First-principles data

V3MoN4 [P-6m2] / N12 (remark: doubtful: it includes the strain energy of another functional's geometry) / formation energy referenced to the P-6m2 phases of MoN and VN -30.52 meV/atom